First-principles data

Q: What does r2SCAN give for HfZr3Ti3In in P3m1 (2/2 superlattice)?
A: The formation energy is -0.04 eV atom⁻¹.